Computed values

Within DFT-LDA, As incorporated on the S sublattice (next to 1 Cd and 3 Hg) in ordered Cd₀.₅Hg₀.₅S in P3m1, #156 (1 in 18) (remark: doubtful: it includes the strain energy of another functional's geometry) is found to have an energy of substitution of 1.7 eV.